DFT results

We ran DFT (PBEsol) on ZrRhPdAg in #47 (using the ZrRhPdCu cell parameters) and found that its bulk modulus B<sub>0</sub> is 263 GPa.
When NaAlSe<sub>2</sub> in #122 (+0.8% axial strain in the [110] direction) is calculated with SCAN+rVV10, the CBM effective mass is 0.24 mₑ.
We ran DFT (r2SCAN) on rock-salt ZrS and found that its crystallographic density D<sub>x</sub> is 5.740 g/cm³, its mean distance to the closest neighbouring atom is 2.613 Å, its a-axis length is 5.225 Å and its avg. NN distance at the Zr site (6 neighbors) is 2.613 Å. Measurements on ZrS (Fm-3m) find a = 5.25 Å (cF8).
When FeCo3Ni3 in R3m is calculated with BEEF-vdW, the calculated energy gap is 0.00 eV.
When Pt<sub>4</sub>TiSSe<sub>9</sub> in #156 is calculated with r2SCAN+rVV10, the average volume per atom is 21.4 Å³ per atom.
When Sc<sub>2</sub>CF<sub>2</sub> in #164 is calculated with r2SCAN+rVV10 (remark: doubtful), the unit-cell parameter c is 6.435 Å.
We ran r2SCAN+rVV10 on WSBr<sub>4</sub> in #2 and found that its optical absorption threshold at 10 per micron is 1.686 eV, its reflectivity at 589 nm is 28.46 %, its refractive index at a wavelength of 589 nm is 2.805, its 589 nm extinction coefficient is 1.098, its refractive index at a wavelength of 193 nm is 1.966 and its 193 nm extinction coefficient is 0.921.
We ran PET-OMat-S (machine-learned potential) on ordered Sc<sub>0.2</sub>In<sub>0.4</sub>Al<sub>0.4</sub>N in #160 (R3m ordering, 40% unlike pairs) and found that its ΔE relative to the R3m ordered structure (20% unlike pairs) is -9.612 meV atom⁻¹.